{"compound": "GaBAs₂", "space_group": "R3m, #160", "system": "under 2.5 GPa", "method": "HSE06", "calculated Eg^dir [eV]": 1.234}
{"compound": "Li₂AlGaI₈", "space_group": "C2, #5", "system": "uniaxial [001] strain of -1.5%", "method": "DD-PBE0", "calculated Eg^dir [eV]": 4.866}